DFT results

[hybrid DFT (HSE06)] Zn₂Cu₂Sr₃Sb₄ (No. 164), zinc-site gallium, site fraction 1/6: calculated gap between filled and empty levels = 0.000 eV
[DFT-PBEsol] CuNi₈ (No. 139): net magnetic moment = 0.5 μB/atom
[DFT (LDA)] B2 CoAl (Pm-3m), Pb substituting for Al, 1 in 16: density of states within about 0.4 eV of the Fermi level = 0.588 states/eV per atom
[SCAN+rVV10] WNb₃(0001) surface (No. 166), 5.6 Å thick film: work function = 3.7 eV
[HSEsol+SOC] stannite Cu2HgGeTe4 (I-42m), (100) surface, 12.3 Å film: electron affinity = 4.6 eV
[PET-OMat-S (machine-learned potential)] Ga₂In₃As₂PSb₂ (No. 5): formation energy = -0.2 eV/atom
[DFT (r2SCAN)] AgAuPdY (No. 119): formation energy = -0.6 eV/atom
[rMS-RPBEl] BiGa₃ (No. 194), bismuth-site antimony, site fraction 1/6 (remark: doubtful): density of states within about 0.4 eV of the Fermi level = 0.416 states/eV per atom
[DFT-PBEsol] CuPt₂Mo₄Nb (No. 115), neutral niobium vacancy, 32-atom simulation cell, with respect to the elemental phases: formation energy = 3.3 eV
[vdW-DF3-opt1] IrLa₂Ca (No. 160), lanthanum-site strontium (site 1 of 2), site fraction 1/14: density of states within about 0.4 eV of the Fermi level = 0.999 states/eV per atom
[PBEsol+DMFT] CoAgF₄(010) surface (No. 65), 14.5 Å thick film (remark: not the ground state): largest lasting moment of a d shell in the paramagnet = 2.837 μB, largest instantaneous moment of a d shell = 2.866 μB
[DFT (r2SCAN)] CoFeSi, (010) slab, thickness ~7 Å, Zr replacing the outermost Co atoms (remark: doubtful): density of states within about 0.2 eV of the Fermi level = 0.597 states/eV per atom, spin polarisation near the Fermi level = -26.41 %, largest spin moment on one atom = 2.811 μB
[MACE-MPA-0 (machine-learned potential)] IrBa₂O₄ (No. 139), barium-site potassium, site fraction 1/10: substitution energy = 2.3 eV
[DFT-PBEsol] α-PbO2 (Pbcn), Li substituting for Pb, 1 in 8: substitution energy = 3.8 eV
[DFT-PBEsol] CuTi₅Sb₃ (No. 193), antimony-site arsenic, site fraction 1/12: substitution energy = -0.6 eV
[r2SCAN+SOC] Ca3Pd8Au (Cm), neutral Pd vacancy (site 1 of 4), 36-atom cell: density of states within about 0.4 eV of the Fermi level = 0.548 states/eV per atom
[DFT (LDA)] Ge₁₁C (No. 5) (remark: doubtful: the gap is so narrow that the bands may be crossed or inverted): calculated band gap = 0.1 eV
[DFT-PBEsol] Ni₃Pt₄Fe(100) surface (No. 139), 3.8 Å thick film (remark: doubtful): spin polarisation near the Fermi level = -51.27 %
[PBEsol+D3(BJ)] Al₅Ga₂InN₈ (No. 21), neutral aluminum-on-gallium antisite, 32-atom simulation cell, with respect to the elemental phases (remark: doubtful: it includes the strain energy of another functional's geometry): formation energy = -1.7 eV
[HSE03] Pt₇Hf (No. 12), neutral hafnium vacancy, 32-atom supercell: density of states within about 0.4 eV of the Fermi level = 0.710 states/eV per atom
[DFT (r2SCAN)] Al₆GaAg₂ (No. 12), neutral nitrogen in an interstitial position, 27-atom simulation cell, with respect to the elemental phases: formation energy = -0.6 eV
[PET-OMAD-S (machine-learned potential)] AlSr₂GeAs (No. 11): volume = 29 Å³/atom
[DFT (r2SCAN)] Zn₆Au₄Sr (No. 187), gold-site cadmium (9-fold site), 25% Cd doping: mean distance from the doped site to its 9 nearest neighbours = 2.708 Å, change in volume per atom = 2.274 %
[DFT-PBEsol] TiCo2Al (P4/mmm), Zr substituting for Ti, 1 in 8: substitution energy = 0.6 eV